Calculated properties

Mg diffusion along the Ru(0001)/Ti-terminated TiN(111) coincidence interface, near-coincidence 16:13 cell, rotated through 13.9°, TiN layer under 0.3% and 0.3% in-plane strain by DFT-r2SCAN (remark: this method missed its lab check; an idealized interface) -> E_segr vs the solute in its ground-state site in bulk Ru (<0 = bound) -0.35 eV
carbon diffusion along the (20-21)[1-210] symmetric tilt grain boundary in hexagonal close-packed ruthenium by DFT-r2SCAN (remark: this method missed its lab check) -> E_segr vs the solute in its ground-state site in bulk Ru (<0 = bound) -1.26 eV
Cu diffusion along the coincidence interface of Ru(0001) with β-Si3N4(0001), matched at 25:3 surface cells, rotated by 30°, Si3N4 strained by 2.6% and 2.6% by DFT-PBEsol (remark: the same calculation in r2SCAN missed its lab check; an idealized interface) -> E_segr vs the solute in its ground-state site in bulk Ru (<0 = bound) -0.95 eV